formula; case; theory; remark; result
amorphous In-Zn mixed oxide with a molar In-to-Zn ratio of 1:1; "O atom (bonded to 2 In and 3 Zn; 3.37 Å from the defect) at an O vacancy holding two H (charge +2; as one H on metal and a hydroxyl; the missing O was bonded to 2 In and 1 Zn; nearest metals Zn at 1.9 Å, In at 2.0 Å, In at 2.3 Å, In at 3.2 Å and In at 3.4 Å)"; r2SCAN meta-GGA; "not checked against measurements; a learned potential made the glass; without the cell's charged background, about 0.2 eV higher per unit of positive charge; with the core hole its sign may differ"; "initial-state O 1s core-level shift (CLS) from the mean O binding energy in the defect-free film 0.01 eV; initial-state ΔBE(O 1s) vs. the same atom without the defect -0.03 eV"
amorphous oxide with a metal composition of In:Ga:Zn = 10:1:1; "Ga atom (bonded to 4 O; 2.35 Å from the defect) at interstitial H (charge +1; as a hydroxyl; nearest metals Ga at 2.4 Å, In at 2.6 Å, In at 2.9 Å, In at 3.1 Å and In at 3.3 Å)"; HSE06 on r2SCAN geometries; "such values missed their lab check; a learned potential made the glass; includes a lasting rearrangement of the glass"; ⁷¹Ga quadrupolar coupling constant C_Q 19.2 MHz
amorphous HfO2 surface at a coverage of 6.7 OH per nm²; "surface Hf atom (bonded to 6 O, and to F of the adsorbate; 3.1 Å below the adsorbate-free surface's top heavy atom) beside intact adsorbed XeF2, at a coverage of 0.84/nm²"; r2SCAN ΔSCF on r2SCAN+rVV10 geometries; "its lab check passed, but had no case like this; one small patch, and a learned potential made the glass; its calibration, in a metal, may not carry over; at best metastable, as a reacted form is lower; less sure for a transition metal in a compound"; Hf 4f7/2 XPS binding energy referred to the vacuum level of the surface before adsorption and calibrated to a single measured peak 20.95 eV
a-InGaZnO4 (cooling rate 3 K/ps); "O atom (neighbours Zn at 2.10 Å (which has 4 O), In at 2.15 Å (6 O), In at 2.18 Å (6 O), In at 2.32 Å (6 O); 2.55 Å from the defect) at interstitial H (charge -1; as H on metal; nearest metals Zn at 1.8 Å, In at 2.0 Å, Zn at 2.1 Å, Ga at 3.1 Å and Ga at 3.4 Å)"; HSE06 ΔSCF on r2SCAN geometries; "not checked against measurements; a learned potential made the glass; usually not the lowest form at this charge; includes a lasting rearrangement of the glass; without the cell's charged background, about 0.2 eV higher per unit of positive charge"; O 1s binding energy relative to the average for oxygen in the defect-free film -0.80 eV
the gas-phase dissociation CoEt(CO)3 → Co(CO)3 + C2H5; -; r2SCAN-D4//ωB97X-D3(BJ); "not checked against measurements; the double hybrid and the other functionals disagree"; dissociation energy at 0 K 1.95 eV
amorphous oxide with a metal composition of In:Ga:Zn = 4:2:3; O atom (bonded to 4 In at 2.15 to 2.30 Å), quenched, defect-free, sample ID 6; LAK on r2SCAN geometries; "such values missed their lab check; a learned potential made the glass"; ¹⁷O C_Q 2.18 MHz
fcc Li; after r2SCAN structural relaxation; HSE06 hybrid DFT; -; product of bulk resistivity and electron mean free path, ρ₀λ, for constant mean free path 9.64 ×10⁻¹⁶ Ω m²
amorphous In-Ga-Zn oxide (In:Ga:Zn = 2:1:1); "O atom (bonded to 1 In, 1 Ga and 1 Zn; 2.75 Å from the defect) at an O vacancy holding two H (charge 0; as two H on metals; the missing O was bonded to 4 In; nearest metals In at 1.9 Å, In at 2.4 Å, In at 2.6 Å, In at 3.5 Å and In at 3.6 Å)"; HSE06 on r2SCAN geometries; "such values missed their lab check; a learned potential made the glass; includes a lasting rearrangement of the glass"; ¹⁷O C_Q 2.61 MHz